CoRu₂ (space group P-3m1); r2SCAN meta-GGA; shear modulus 143 GPa; Young's modulus 366 GPa
NiScO₂ (space group R-3m); r²SCAN+U; shear modulus 47 GPa; Young's modulus 127 GPa
Mn₃CoPd₂ (space group P4/mmm); r2SCAN meta-GGA; shear modulus 74 GPa; Young's modulus 191 GPa
Al₃VO₆ (space group R3); r²SCAN+U; shear modulus 124 GPa; Young's modulus 319 GPa
Mn3In5O12 (space group P-6m2); r2SCAN meta-GGA; shear modulus 65 GPa; Young's modulus 175 GPa
Be₂SiO₄ (space group I-4); r2SCAN meta-GGA; shear modulus 106 GPa; Young's modulus 260 GPa [lab value: Be2SiO4 (phenacite, R-3): shear modulus = 98.9 GPa (single crystal, 298 K, isotropic average)]
α-AgVO₃; r²SCAN+rVV10; shear modulus 13 GPa; Young's modulus 36 GPa
BiGeTe₃ (space group R3m); r²SCAN+rVV10; shear modulus 5 GPa; Young's modulus 14 GPa
B6As (space group Cmce); r²SCAN+rVV10; shear modulus 147 GPa; Young's modulus 346 GPa
GeMoO₄ (space group I4₁md); r²SCAN+U; shear modulus 111 GPa; Young's modulus 289 GPa
Na₂TeO₄ (space group Pbcn); r²SCAN+rVV10; shear modulus 36 GPa; Young's modulus 93 GPa
SrFeAlTiN₂ (space group P2₁/m); DFT (PBEsol); shear modulus 50 GPa; Young's modulus 133 GPa